Computed values

When S/W site exchange in rhombohedral WS2 (charge: 0) is calculated with r2SCAN+rVV10, the energy to exchange two nearby atoms is 9.69 eV.